Computed values

In8Sn3 [#12] / WC / near-Fermi-level density of states (DOS, window half-width ≈ 0.4 eV) 0.453 states/eV per atom
ordered Hg0.25Zn0.75S (11-20) surface [#156], film 5.8 angstroms in thickness / HISS / calculated VBM–CBM gap 3.52 eV
Cr3FeB2 [#42] / DFT (PBEsol) / near-Fermi-level density of states (DOS, window half-width ≈ 0.4 eV) 0.819 states/eV per atom / spin polarization near the Fermi level -6.10 % / largest atomic spin magnetic moment 0.427 μB
LaOsGe3 [#107], point defect Sn_Ge (6-fold site), 16.7% Sn-doped / r2SCAN meta-GGA / near-Fermi-level density of states (DOS, window half-width ≈ 0.4 eV) 0.367 states/eV per atom
CaFeO2 [P4/mmm] / r2SCAN meta-GGA / mass density 4.547 g/cm3 / average nearest-neighbor distance 2.267 angstrom / average nearest-neighbor distance around Ca (CN = 6) 2.269 angstrom / average nearest-neighbor distance around Fe (CN = 6) 2.269 angstrom
TiSn2TaSe6S2 [Pm] / DFT-LDA / calculated VBM–CBM gap 0.00 eV
WCo2 [#227] / r2SCAN+rVV10 / magnetic moment 1.31 μB per atom
CdF2 [P42/mnm], (110) surface, 18.1 Å film / DFT (PBEsol) / E_vac − E_CBM 5.64 eV [lab value: CdF2 (fluorite, Fm-3m): electron affinity = 4 eV (single crystal, photoemission yield)]
MgPd2As [#62], neutral point defect Mg_As, 32-atom supercell / r2SCAN meta-GGA / near-Fermi-level density of states (DOS, window half-width ≈ 0.4 eV) 0.325 states/eV per atom
Ni4Cu3Al [#25] / HSE06 hybrid DFT / near-Fermi-level density of states (DOS, window half-width ≈ 0.4 eV) 0.467 states/eV per atom
TiRh6Al5 [#65], neutral point defect Va_Al (site 1 of 3), 36 atoms per supercell, pure elements as reference / r2SCAN meta-GGA / defect formation enthalpy ΔH_f 2.08 eV
Bi2InS4I (010) surface [#12], film 3.9 angstroms in thickness / HISS+SOC / calculated VBM–CBM gap 2.76 eV